Computed values

formula  space group  case  theory  remark  surface energy σ [J/m²]
Bi2CaNbO8(010) slab  Cmmm, no. 65  10.7 Å film  SevenNet-0 (machine-learned potential)  -  0.40
LaSiZn(11-20) slab  P63/mmc, no. 194  8.3 Å film  HSE06  doubtful: it includes the strain energy of another functional's geometry  1.35
beta-Cu3Ti(100) slab  -  8.5 Å film  PET-OMAD-S (machine-learned potential)  -  1.91
AlIrRuZr(110) slab  F-43m, no. 216  6.6 Å film  vdW-DF3-opt1  doubtful: it includes the strain energy of another functional's geometry  2.44
GeTe  P4/m  (100) surface, 11.1 Å film  PET-MAD-S 1.6 (machine-learned potential)  -  0.12
PSeYZr(11-20) slab  R3m, no. 160  5.7 Å film  PET-OMat-S (machine-learned potential)  -  1.18
Ti3W(001) slab  Cmcm, no. 63  6.6 Å film  r²SCAN+SOC  -  2.21
Bi2CuY(100) slab  P4/nmm, no. 129  6.7 Å film  r2SCAN  -  0.70
SeSiY2(11-20) slab  R-3m, no. 166  10.1 Å film  HSE06  doubtful: it includes the strain energy of another functional's geometry  1.36
Pt3Ni  Pmmm  (110) surface, 6.6 Å film  LDA  doubtful: it includes the strain energy of another functional's geometry  2.40
AuInZr(10-10) slab  P-62m, no. 189  12.4 Å film  LDA  doubtful: it includes the strain energy of another functional's geometry  1.88
Co3PdNi2  P3m1  (11-20) surface, 3.8 Å film  PBEsol  -  2.47